* trigonal Y₃NiAl₃Ge₂ in P31m, trigonal, point defect Ge_{Al}[0], supercell size: 27 atoms: DFT-r2SCAN mean outward shift of the defect site's first shell of neighbours 0.100 Å, largest shift of a host atom 0.146 Å
* orthorhombic Ti₅GeSi₂ in Ama2, orthorhombic, point defect V_{Ge}[0], supercell size: 32 atoms: DFT-r2SCAN mean outward shift of the defect site's first shell of neighbours -0.022 Å, largest shift of a host atom 0.093 Å
* tetragonal ordered In₀.₂Ga₀.₄Al₀.₄P in I4̄m2, tetragonal, point defect V_{P}[0] (next to 2 Al and 2 Ga), supercell size: 30 atoms: DFT-r2SCAN mean outward shift of the defect site's first shell of neighbours -0.137 Å, largest shift of a host atom 0.557 Å
* monoclinic Co₂PtNi₃ in C2/m, monoclinic, point defect V_{Co}[0] (next to 6 Co and 6 Ni), supercell size: 36 atoms: DFT-PBEsol mean outward shift of the defect site's first shell of neighbours -0.001 Å, largest shift of a host atom 0.038 Å
* rhombohedral InGa₄AlN₆ in R3, rhombohedral, point defect Al_{Ga}[0] (site 2 of 2), supercell size: 24 atoms: DFT-HSE06 mean outward shift of the defect site's first shell of neighbours -0.048 Å, largest shift of a host atom 0.061 Å
* rhombohedral Pt₄CuAl₇ in R3m, rhombohedral, point defect Cu_{Al}[0] (site 1 of 7), supercell size: 48 atoms: DFT-r2SCAN mean outward shift of the defect site's first shell of neighbours 0.027 Å, largest shift of a host atom 0.030 Å
* rhombohedral Ir₃NiB₃ in R3̄, rhombohedral, point defect V_{Ni}[0], supercell size: 28 atoms: DFT-r2SCAN mean outward shift of the defect site's first shell of neighbours 0.002 Å, largest shift of a host atom 0.086 Å
* Mg2Pd4In3 in P-3m1, neutral Mg-on-Pd antisite (8-fold site), 36-atom cell: DFT-r2SCAN mean outward shift of the defect site's first shell of neighbours 0.139 Å, largest shift of a host atom 0.449 Å
* Zr3Ni4Bi2Sb2 in Fmm2, neutral Bi-on-Zr antisite (site 1 of 2), 33-atom cell: DFT-r2SCAN mean outward shift of the defect site's first shell of neighbours 0.041 Å, largest shift of a host atom 0.120 Å
* tetragonal Ti₃Ta₂Ru₄Co in P4mm, tetragonal, point defect V_{Ti}[0] (next to 4 Co, 4 Ru, 1 Ta and 5 Ti), supercell size: 40 atoms: DFT-r2SCAN mean outward shift of the defect site's first shell of neighbours 0.000 Å, largest shift of a host atom 0.224 Å
* orthorhombic Sc₃TiN₄ in Cmmm, orthorhombic, point defect V_{Sc}[0] (site 1 of 2), supercell size: 32 atoms: DFT-r2SCAN mean outward shift of the defect site's first shell of neighbours 0.146 Å, largest shift of a host atom 0.147 Å
* tetragonal W₂Rh₃Zn in P4/mmm, tetragonal, point defect V_{Zn}[0], supercell size: 24 atoms: DFT-r2SCAN mean outward shift of the defect site's first shell of neighbours -0.017 Å, largest shift of a host atom 0.055 Å
* hexagonal MgScAu₂Si₂ in P6̄m2, hexagonal, point defect Au_{Sc}[0], supercell size: 24 atoms: DFT-r2SCAN mean outward shift of the defect site's first shell of neighbours 0.026 Å, largest shift of a host atom 0.706 Å
* SrZnC2N4 in P21/m, neutral C-on-Zn antisite, 32-atom cell: DFT-r2SCAN mean outward shift of the defect site's first shell of neighbours -0.233 Å, largest shift of a host atom 0.814 Å
* orthorhombic Ru₃Co₅ in Cmm2, orthorhombic, point defect V_{Co}[0] (next to 6 Co and 6 Ru), supercell size: 32 atoms: DFT-r2SCAN mean outward shift of the defect site's first shell of neighbours -0.026 Å, largest shift of a host atom 0.077 Å
* triclinic Ca₂AlGeAs in P1̄, triclinic, point defect V_{Al}[0], supercell size: 30 atoms: DFT-r2SCAN mean outward shift of the defect site's first shell of neighbours 0.081 Å, largest shift of a host atom 0.454 Å
* orthorhombic ordered Ga₀.₁₂₅Al₀.₈₇₅As in Amm2, orthorhombic, point defect As_{Al}[0] (site 1 of 4), supercell size: 64 atoms: DFT-r2SCAN mean outward shift of the defect site's first shell of neighbours 0.147 Å, largest shift of a host atom 0.158 Å
* triclinic V₂Ni₁₃ in P1̄, triclinic, point defect Vac_{Ni}[0] (site 4 of 7), supercell size: 30 atoms: DFT-PBEsol mean outward shift of the defect site's first shell of neighbours -0.038 Å, largest shift of a host atom 0.061 Å
* tetragonal BaTiO₃, point defect V_{O}[0] (next to 2 Ti), supercell size: 40 atoms: DFT-PBEsol mean outward shift of the defect site's first shell of neighbours 0.222 Å, largest shift of a host atom 0.260 Å
* Ga6PAs4Sb in Cm, neutral Ga vacancy (site 1 of 6), 36-atom cell: DFT-r2SCAN mean outward shift of the defect site's first shell of neighbours -0.304 Å, largest shift of a host atom 0.701 Å
* tetragonal Pd₇SnSb₂ in I4/mmm, tetragonal, point defect V_{Pd}[0] (10-fold site), supercell size: 30 atoms: DFT-r2SCAN mean outward shift of the defect site's first shell of neighbours -0.042 Å, largest shift of a host atom 0.111 Å
* ZrIr2Pt in P4/mmm, neutral Pt-on-Ir antisite, 32-atom cell: DFT-r2SCAN mean outward shift of the defect site's first shell of neighbours 0.013 Å, largest shift of a host atom 0.021 Å
* Sc4Ir2Pt in R-3m, neutral Sc vacancy (11-fold site), 28-atom cell: DFT-r2SCAN mean outward shift of the defect site's first shell of neighbours -0.069 Å, largest shift of a host atom 0.291 Å
* TaMoSe3Te in Pmm2, neutral Mo vacancy (next to 4 Se and 2 Te), 24-atom cell: r2SCAN+rVV10 (remark: doubtful: the cells may differ in a second way, such as a distortion that only some of them made, so their differences needn't come from the stated change) mean outward shift of the defect site's first shell of neighbours 0.122 Å, largest shift of a host atom 0.674 Å